{"compound": "heavily thallium-doped germanium (Fd-3m, 3.12% of sites substituted, 1.4×10²¹ cm⁻³)", "system": "periodic array of neutral dopants, at the undoped r2SCAN lattice, conduction band edge taken at L", "method": "r2SCAN meta-GGA", "remark": "the same calculation in HSE06 missed its lab check", "change from spin-orbit coupling in the optical effective mass (undoped host with as many holes in rigid bands) [%]": 9}